Calculated properties

Task: estimate the r2SCAN+U result for BaNi2Sn2O7 (I4/mmm) (at 600 K).
Answer: frequency below which heat is carried in 100 nm grains (50%) 117 cm-1 and frequency below which heat is carried in 100 nm grains (90%) 293 cm-1

Q: What does HSE06 + spin-orbit coupling give for holes in Na3NpO4(OH)2 (Fdd2)?
A: The Seebeck coefficient at 600 K (doping 1e+18 per cm³) is 740 μV/K, the Seebeck coefficient at 600 K (doping 1e+19 per cm³) is 542 μV/K, the Seebeck coefficient at 600 K (doping 1e+20 per cm³) is 344 μV/K and the Seebeck coefficient at 600 K (doping 1e+21 per cm³) is 147 μV/K.

Task: estimate the DFT-r2SCAN result for YbAgO2 (R-3m, #166).
Answer: rms displacement along one axis at 0 K (Ag) 0.048 Å, rms displacement along one axis at 0 K (Yb) 0.031 Å and rms displacement along one axis at 0 K (O) 0.054 Å

Q: What does r2SCAN+rVV10 give for BaTeSe (Cc)?
A: The rms displacement along one axis at 298 K (Ba) is 0.139 Å, the rms displacement along one axis at 298 K (Te) is 0.145 Å and the rms displacement along one axis at 298 K (Se) is 0.152 Å.